compound; space group; case; method; quadrupole coupling eQVzz/h of ⁶⁹Ga [MHz]; net spin on the atom (in its Voronoi cell) [electrons]
wurtzite GaN; P63mc; Mg on Ga's site next to Zn on Ga's site, charge -1, spin 1/2, about C1 symmetry, nucleus: Ga with 4 N at 1.93 to 1.95 Å, 3.64 Å from the atom with the most spin; r²SCAN on HSE06 geometries; -5.38; -0.002